r²SCAN predicts that CrPaO5 (Pbcm, orthorhombic) has a total magnetic moment per atom of 0.00 μ_B/atom.